{"compound": "V_O defect in the interface region of a-ZrO2 on a-Al2O3", "system": "at a depth of 4.1 Å in amorphous ZrO2 from interface 2, 3-fold coordinated by Zr", "method": "HSE06", "remark": "one site in one model; a metastable level; the glass itself may hold the carrier; not converged with the cell's size; a lower structure may be missing; this method missed its lab check; includes rebonding", "vertical charge transition level above the VBM of amorphous ZrO2 (charge +1 → +2) [eV]": 3.06, "Franck-Condon relaxation energy in charge state +2 after the vertical transition from +1 [eV]": 1.27, "mass-weighted structural difference between the equilibrium geometries in charge states +2 and +1 [amu^½ Å]": 17.5}